An O atom (bonded to 2 Ga and 1 Zn; 3.88 Å from the defect) at interstitial H (charge -1; as H on metal; nearest metals Ga at 1.5 Å, Zn at 2.7 Å, Ga at 2.8 Å, Ga at 3.0 Å and In at 3.0 Å) in low-density non-crystalline InGaZnO4 (mass density 5.24 g/cm³) was studied in LAK on r²SCAN geometries (remark: such values missed their lab check; a learned potential made the glass; usually not the lowest form at this charge), where its ¹⁷O quadrupolar coupling constant C_Q equals 4.65 MHz.